Computed values

| Formula | Symmetry | Method | Theoretical band-gap energy [eV] |
|---|---|---|---|
| Ir2PtNi | P4/mmm | DFT-HSE06 | 0.00 |